Calculated properties

RbHgI (space group P4/nmm) / r2SCAN+rVV10 / E_hull: 102 meV per atom / cohesive energy Ec: 2.05 eV atom⁻¹ / density ρ: 5.62 g/cm^3 / ΔEf with SOC: -1.005 eV atom⁻¹
Mg3Hf2TaN6 (space group C2/m) / DFT (r2SCAN) / DOS at the Fermi level (SOC included): 0.15 per eV per atom / cohesive energy including spin-orbit coupling: 5.97 eV atom⁻¹
MnHfTaO6 (space group P42nm) / r2SCAN+U / energy separation to the next valence band of the same spin: 0.00 eV
Tl2VBr5 (space group Cmcm) / r2SCAN+U+rVV10 / average Bader charge of Tl: 0.72 e / average Bader charge of V: 1.63 e / average Bader charge of Br: -0.61 e